PBEsol predicts that HfO2: polar orthorhombic HfO2 with 1 C and 1 La added, and 1 Hf and 2 O removed, in charge state +1, structure 9945d5 has an energy from the start of -0.31 eV.

PBEsol gives Si: silicon with 2 B and 1 N added, and 2 Si removed, in charge state −1, structure 4bbbc4 an energy from the start of -0.37 eV.